DFT results

Within HSE06 hybrid DFT, monoclinic Cd1 O6 Sn5 in Cm is found to have a calculated direct band gap of 1.436 eV. Pb3WS6 in Fm-3m (on the lattice of Ba3WS6) was studied in HSEsol, where its calculated direct band gap equals 0.256 eV.